compound & symmetry & case & method & average nearest-neighbor distance [Å] & shortest Sr–neighbor distance in the first coordination shell [Å] & maximum distance from Sr to its first-shell neighbors [Å] \\
\hline
strontium magnesium niobate & P-3m1 & +1% [11-20] uniaxial strain, lateral dimensions fixed & DFT-PBE & 2.145 & 2.820 & 2.913 \\